Formula; Symmetry; Case; Functional; Result; observed
cubic SrF2; Fm-3m; -; AFQMC; compression modulus 74 GPa; bulk modulus 67 GPa
Hf3Si; Pm-3m; -; MS-B86bl; calculated energy band gap 0.00 eV; -
HfTi3Mo2Pt2; I4mm; -1.2% biaxial strain in the (110) plane; r²SCAN+SOC; electronic DOS in a window of about ±0.2 eV centered on the Fermi energy 0.643 states/eV per atom; -
tetragonal V2Fe3Al; P4/mmm; -; PET-OMat-S (machine-learned potential); "Hill-averaged shear modulus GH 92.08 GPa; Hill-averaged Young's modulus 237.1 GPa; elastic constant C11 285.9 GPa; elastic constant C12 141.9 GPa; elastic constant C13 128.7 GPa; elastic constant C33 300.5 GPa"; -
trigonal Li3CeBi2; P-3m1; -; r2SCAN meta-GGA; lowest zone-centre optic mode frequency (negative when imaginary) 64.20 cm-1; -
KTlS; P3m1; -; PBEsol+D3(BJ); compression modulus 24 GPa; -
rhombohedral Sc6YGaO12; R-3; -; DFT (PBEsol); "elastic constant C44 75.20 GPa; Γ-point frequency of the computational cell's topmost phonon branch 640.2 cm-1; enthalpy of mixing ΔH_mix from the R-3 end members Sc3YO6 and Sc3GaO6 -19.64 meV/atom; Poisson's ratio (Voigt–Reuss–Hill average) 0.316; polycrystalline longitudinal elastic wave velocity vl 8.014 km s⁻¹; shear sound speed (polycrystalline) 4.159 km s⁻¹"; -
monoclinic MgSnO3; P2_1/m; +3% biaxial strain in the (001) plane, other dimensions held; HSE06+D3(BJ); calculated energy band gap 3.37 eV; MgSnO3 (phase not stated): optical gap 3.38 eV (film, direct allowed, spray-deposited from 1:1 Mg:Sn solution, annealed at 500 C, Tauc plot)